Simulation summary

PET-MAD-S 1.6 (machine-learned potential) run on Sc₃InAl₂N₆ [P4mm], +1.6% biaxial strain in the (001) plane (remark: without LO-TO splitting) finished: highest Γ-point phonon frequency = 829 1/cm